Computed values

When Sc5Se4 (No. 87) (spin polarisation off) is calculated with r2SCAN+rVV10, the average volume per atom is 21.3 Å³ per atom.
When AuBr5Cs2 (No. 107) is calculated with r2SCAN+rVV10, the average volume per atom is 37.1 Å³ per atom.